Simulation summary

The reaction O-[C4H12NSi]* + HfCp(NMe2)3 → O-Hf(C5H5)(NMe2)2* + [C4H12NSi]NMe2 (HfCp(NMe2)3 = (cyclopentadienyl)tris(dimethylamido)hafnium) at a full inhibitor layer of bis(dimethylamino)dimethylsilane (bound by SiMe2(NMe2)2 + H* → SiC4H12N* + C2H7N; 2.1 per nm²) on non-crystalline SiO2 with 4.1 surface OH groups per square nanometer (1.45 nm² supercell, gas pressure 10 Pa) was studied in transition-state theory on rev-vdW-DF2//r2SCAN+rVV10 (remark: not checked against measurements; an unconfirmed saddle; one patch of a glass that a learned potential made; the slab has a lower form; with estimated vibrations), where its log10 of the rate constant of the reaction from the adsorbed state in s⁻¹ (250 °C) equals -14.7. Within LAK on r2SCAN geometries, an O atom (neighbours Zn at 1.97 Å (which has 4 O), In at 2.09 Å (5 O), In at 2.09 Å (3 O); 3.5 Å from the defect) at an O vacancy holding one H (charge 0; as H on metal; the missing O was bonded to 1 In and 2 Ga; nearest metals In at 1.9 Å, Zn at 2.0 Å, In at 2.4 Å, In at 2.5 Å and Ga at 3.4 Å) in amorphous InGaZnO_x (In/Ga/Zn molar ratio 4/1/1) (remark: not checked against measurements; a learned potential made the glass; the structure isn't a minimum in HSE06; this form is never the stable one in HSE06) is found to have an isotropic ¹⁷O hyperfine coupling of -37.3 MHz, a principal ¹⁷O hyperfine value (smallest in size) of -25.3 MHz, a principal ¹⁷O hyperfine value (middle in size) of -25.9 MHz and a principal ¹⁷O hyperfine value (largest in size) of -60.6 MHz. Within RPBE//rev-vdW-DF2, the reaction star-C4* → CCC* + C* on Al-terminated RuAl(100) (star-C4: three bare carbon atoms around a fourth) (remark: not checked against measurements) is found to have a reaction energy (each species adsorbed separately) of -1.76 eV. Nb on Zn's site in ZnInGaO4 (space group R3m) (ordered model, charge +3) was studied in r2SCAN, where its on-site force constant of Nb (softest direction) equals 35.7 eV/Å², its on-site force constant of Nb (intermediate direction) equals 44.2 eV/Å² and its on-site force constant of Nb (stiffest direction) equals 44.2 eV/Å². the dissociative attachment process e + CH2OH → H⁻ + HOCH in the gas phase (parent molecule: hydroxymethyl radical) was studied in ωB97M-V//ωB97X-D3(BJ) (remark: not checked against measurements), where its thermochemical threshold energy at 0 K equals 2.68 eV. gaseous InCl2(PH3) (name: dichloro(phosphine)indium) was studied in binary-encounter-Bethe (BEB) theory on Hartree-Fock orbitals with an ωB97M-V threshold (remark: not checked against measurements), where its electron-impact ionization rate coefficient (Maxwellian electrons, kT = 2 eV) equals 5.1e-16 m³/s, its electron-impact ionization rate coefficient (Maxwellian electrons, kT = 3 eV) equals 3.8e-15 m³/s, its electron-impact ionization rate coefficient (Maxwellian electrons, kT = 5 eV) equals 2.3e-14 m³/s and its electron-impact ionization rate coefficient (Maxwellian electrons, kT = 10 eV) equals 1.1e-13 m³/s. gaseous MoO2Cl2 (10 Pa in 100 Pa of N2) was studied in unimolecular rate theory on ωB97M(2)//PBE0-D3(BJ) (remark: the same calculation in ωB97M-V missed its lab check on main-group rates), where its log10 of an upper bound on the total one-step unimolecular decomposition rate in s⁻¹ (100 °C) equals -40.8, its log10 of an upper bound on the total one-step unimolecular decomposition rate in s⁻¹ (200 °C) equals -29.0, its log10 of an upper bound on the total one-step unimolecular decomposition rate in s⁻¹ (300 °C) equals -21.4 and its log10 of an upper bound on the total one-step unimolecular decomposition rate in s⁻¹ (400 °C) equals -16.2. Within rev-vdW-DF2, the reaction CH3N* → CH2N* + H* on Mo/Si-terminated tetragonal MoSi2(110) (remark: this method missed its lab check) is found to have an activation barrier from the adsorbed reactant of 0.74 eV. Within HSE06 on r2SCAN geometries, Y-doped ZnO (P63mc, 2.78% of Zn sites substituted, 1.2×10²¹ cm⁻³) (non-SOC calculation, ordered array of neutral impurities, host at its undoped r2SCAN lattice constants) (remark: not checked against measurements) is found to have a band velocity relative to the undoped band's (corrected for the array's band folding, at the Fermi surface) of 1.02, a spectral weight kept by the unfolded band (at the Fermi surface) of 97 %, a share of the band on Y (at the Fermi surface) of 1.5 % and a share of the band on the replaced atom before doping (at the Fermi surface) of 1.3 %. the gas-phase dissociative ionization e⁻ + W(tBu)F5 → WF5 + tBu⁺ + 2 e⁻ was studied in PBE0-D3(BJ)//ωB97X-D3(BJ) (remark: not checked against measurements), where its thermochemical threshold energy at 0 K equals 8.40 eV. Within r2SCAN+rVV10, polar orthorhombic (Pca21) ZrO2 with Te on 12.5% of the cation sites (zero external stress, one special quasi-random Zr28Te4O64 cell, domain-wall-free switching with interchange of the spacer and polar layers) is found to have a mean travel of the anions relative to the cations of 0.534 Å and an effective charge of an anion over its travel of -1.78 e. Within PBEsol on rescaled r2SCAN geometries, a suspended (110)-oriented film, 0.44 nm in thickness, of Ag (space group Fm-3m) (3-atomic-layer film with current flowing along [001] at 300 K) (remark: not checked against measurements) is found to have a ballistic conductance per width (Fermi level shifted by -0.2 eV) of 5.03 G₀/nm, a ballistic conductance per width (Fermi level shifted by -0.1 eV) of 5.15 G₀/nm, a ballistic conductance per width (Fermi level shifted by +0.1 eV) of 5.37 G₀/nm and a ballistic conductance per width (Fermi level shifted by +0.2 eV) of 5.47 G₀/nm. Within r2SCAN, an interstitial sulfur atom in CoAl (space group Pm-3m) (most favorable position, S surrounded by 4 Co and 2 Al atoms, with respect to S in gaseous S2) (remark: not checked against measurements; run without spin, though r2SCAN would give the crystal moments; the small cell strains the interstitial, raising its energy) is found to have a solution energy (without zero-point energy) of 5.41 eV and a solution energy (with zero-point energy) of 5.47 eV. CH2C adsorbed on the Mo(110) surface was studied in rev-vdW-DF2 (remark: some starts fell apart, so it may be short-lived), where its net Bader charge on the adsorbate equals -1.09 e, its work function change on adsorption (one adsorbate per 1.12 nm²) equals -0.13 eV and its highest harmonic wavenumber of the adsorbate equals 2984 cm-1. an N vacancy near the interface of Al2O3 on GaN(0001) (6.2 Å into the GaN from interface 2, the N face, (000-1), of GaN against Al2O3, at a site bonded to 4 Ga) was studied in r2SCAN (remark: one site in one model; the same calculation in HSE06 missed its lab check), where its transition level above valence band of GaN (+1/0) equals 2.34 eV. A suspended (100)-oriented film, 1.16 nm in thickness, of Ir (space group Fm-3m) (6 atomic layers thick, top surface covered by an ordered nitrogen overlayer at 6.7 atoms nm⁻², T = 300 K, current ∥ [001]) was studied in PBEsol + non-self-consistent spin-orbit coupling on rescaled r2SCAN geometries (remark: not checked against measurements), where its ballistic conductance per width (Fermi level shifted by -0.2 eV) equals 17.8 G₀/nm, its ballistic conductance per width (Fermi level shifted by -0.1 eV) equals 17.1 G₀/nm, its ballistic conductance per width (Fermi level shifted by +0.1 eV) equals 17.5 G₀/nm and its ballistic conductance per width (Fermi level shifted by +0.2 eV) equals 17.2 G₀/nm. A pair made of a substitutional aluminum impurity and a substitutional selenium impurity in diamond cubic Si (space group Fd-3m) (charge +1, atom: Al with 3 Si at 2.40 to 2.41 Å and 1 Se at 2.57 Å, part of the defect) was studied in PBEsol ΔSCF on r2SCAN geometries (remark: such values missed their lab check, which had only other elements; one k-point can split like atoms by about 0.3 eV), where its core-level Al 2p binding-energy shift (relative to Al on Si's site at charge -1) equals 1.38 eV. A Zn atom (neighbours O at 1.91, 1.97, 2.00 and 2.13 Å; nearest metal Ga at 2.74 Å; 2.55 Å from the defect) at interstitial H (charge +1; as a hydroxyl; nearest metals Zn at 2.4 Å, Zn at 2.5 Å, Zn at 2.5 Å, Zn at 2.6 Å and Zn at 2.6 Å) in amorphous ternary oxide containing gallium and zinc in a mole ratio of 1 to 5 was studied in HSE06 ΔSCF on r2SCAN geometries (remark: not checked against measurements; a learned potential made the glass; without the cell's charged background, about 0.2 eV higher per unit of positive charge), where its core-level Zn 2p binding-energy shift (relative to its element's mean in the defect-free film) equals 0.31 eV. Within rev-vdW-DF2, a 4-layer stack of WS2 in AbA BcB CbC AcA stacking (sites lettered from the bottom, anions in capitals) (remark: not checked against measurements) is found to have a mean electrostatic potential at layer 2's atoms minus layer 1's (from the bottom) of -52.3 mV, a mean electrostatic potential at layer 3's atoms minus layer 2's (from the bottom) of 0.0 mV and a mean electrostatic potential at layer 4's atoms minus layer 3's (from the bottom) of 52.3 mV. Within r2SCAN, Si-site Al at the coincidence heterointerface of CoSi2(111) (Si termination) with Si3N4(0001) (β phase) (Si-site substitutional solute 0.7 Å off the interface plane, 1 solute per 0.49 nm², 4:1 surface-cell ratio, 0° in-plane rotation, Si3N4 under -1.2% and -1.2% strain) (remark: not checked against measurements; an idealized interface, with no sites tried inside the Si3N4) is found to have a segregation energy from a substitutional site in bulk CoSi2 (negative if bound) of -0.34 eV. Within HISS, near-interface H interstitial in Al2O3/Si(001) (0.2 Å into the Si from interface 2, the lower (001) face of Si against Al2O3, bonded to 1 O at charge +1, bonded to 1 Si at charge -1) (remark: one site in one model; a metastable level in HSE06; the same calculation in HSE06 missed its lab check) is found to have a transition level above valence band of Si (0/-1) of 0.21 eV. the gas-phase dissociation BCl2(O2CH) → BCl2 + O2CH was studied in CCSD(T)//ωB97X-D3(BJ) (remark: not checked against measurements), where its bond dissociation energy at 0 K equals 5.71 eV. A pair made of indium substituting for zinc and a zinc-site vacancy in wurtzite ZnO (space group P63mc) (charge 0, spin 1/2, about C1 symmetry, nucleus: In with 4 O at 1.98 to 2.16 Å, part of the defect, 4.56 Å from the atom with the most spin) was studied in r2SCAN on HSE06 geometries, where its quadrupole coupling eQVzz/h of ¹¹⁵In equals 248 MHz and its net spin on the atom (in its Voronoi cell) equals 0.000 electrons. Within PBEsol, randomly placed Al atoms on Hf sites in HfN (space group Fm-3m) (5.8 per 100 lattice sites, or 12% of the Hf sites) is found to have a root-mean-square displacement of the atoms from their lattice sites of 0.08 Å and a largest principal strain against the perfect crystal at equal volume (in any cell, uncertain by up to 2 points) of 0.2 %.